orthorhombic Sr3SiO (001) (#62) (7.0 Å thick film) was studied in DFT-r2SCAN, where its specific surface energy equals 0.6 J m-2.

monoclinic NbV6Mo2 (100) (#12) (9.1 Å thick film) was studied in HISS (remark: doubtful: it includes the strain energy of another functional's geometry), where its specific surface energy equals 2.9 J m-2.

trigonal In2AlNAs2 (11-20) (#156) (3.9 Å thick film) was studied in HSEsol (remark: doubtful: it includes the strain energy of another functional's geometry), where its specific surface energy equals 0.5 J m-2.

tetragonal Ta2MnFe (110) (#123) (4.3 Å thick film) was studied in DFT-PBEsol, where its specific surface energy equals 2.7 J m-2.

Within r2SCAN+rVV10, cubic V3Ir (110) (#225) (4.2 Å thick film) is found to have a specific surface energy of 3.1 J m-2.

Within DFT-HSE06, tetragonal Ni7Al (100) (#139) (8.7 Å thick film) (remark: doubtful: it includes the strain energy of another functional's geometry) is found to have a specific surface energy of 1.8 J m-2.

Within TM, orthorhombic Zn2AlNO2 (100) (#36) (4.7 Å thick film) (remark: doubtful: it includes the strain energy of another functional's geometry) is found to have a specific surface energy of 1.1 J m-2.

tetragonal Ti5Fe4Ga (101) (#123) (11.5 Å thick film) was studied in DFT-HSE06 (remark: doubtful: it includes the strain energy of another functional's geometry), where its specific surface energy equals 2.8 J m-2.

Within mBEEF, the (100) surface of In2Ga2S3Se3 (C2) (14.3 Å film) (remark: doubtful: it includes the strain energy of another functional's geometry) is found to have a specific surface energy of 0.2 J m-2.

Within DFT-r2SCAN, the (001) surface of BaNiGe (Cmce) (3.9 Å film) is found to have a specific surface energy of 1.0 J m-2.

Within MEAM (force field), tetragonal MnFe7 (100) (#139) (5.9 Å thick film) is found to have a specific surface energy of 2.2 J m-2.

Within mBEEF, hexagonal Y3PdAl3Si2 (10-10) (#189) (17.8 Å thick film) (remark: doubtful: it includes the strain energy of another functional's geometry) is found to have a specific surface energy of 1.1 J m-2.

Within SevenNet-l3i5 (machine-learned potential), monoclinic BaCaCuO3 (100) (#12) (6.2 Å thick film) is found to have a specific surface energy of 0.5 J m-2.

Within rMS-RPBEl, monoclinic InAl4As2Sb3 (010) (#8) (8.5 Å thick film) (remark: doubtful: it includes the strain energy of another functional's geometry) is found to have a specific surface energy of 0.5 J m-2.

hexagonal CaPtSn (10-10) (#189) (19.1 Å thick film) was studied in SG4 (remark: doubtful: it includes the strain energy of another functional's geometry), where its specific surface energy equals 1.1 J m-2.

orthorhombic Nb8Fe (010) (#69) (9.7 Å thick film) was studied in DFT-PBEsol, where its specific surface energy equals 2.6 J m-2.

Within r2SCAN+rVV10, tetragonal NiAgCu2 (100) (#139) (9.3 Å thick film) is found to have a specific surface energy of 1.9 J m-2.

Within MACE-MPA-0 (machine-learned potential), tetragonal Nb4Mo (100) (#87) (10.9 Å thick film) is found to have a specific surface energy of 2.5 J m-2.

Within DFT-r2SCAN, the (010) surface of Zr2Ti3N5 (Immm) (8.8 Å film) is found to have a specific surface energy of 1.5 J m-2.

Within DFT-r2SCAN, tetragonal URh2Ge2 (100) (#129) (4.1 Å thick film) (remark: not the ground state; doubtful: it includes the strain energy of another functional's geometry) is found to have a specific surface energy of 1.3 J m-2.

Within DFT-PBEsol, tetragonal ZrCuGeAs (100) (#129) (3.7 Å thick film) is found to have a specific surface energy of 1.5 J m-2.

Within DFT-PBEsol, monoclinic SrRhBi (100) (#11) (10.9 Å thick film) is found to have a specific surface energy of 0.5 J m-2.

cubic Sc6Ga2N (111) (#225) (15.0 Å thick film) was studied in DFT-HSE06 (remark: doubtful: it includes the strain energy of another functional's geometry), where its specific surface energy equals 1.3 J m-2.

Within r2SCAN+D3(BJ)-ATM, monoclinic SrCuInSe3 (010) (#11) (4.0 Å thick film) is found to have a specific surface energy of 0.5 J m-2.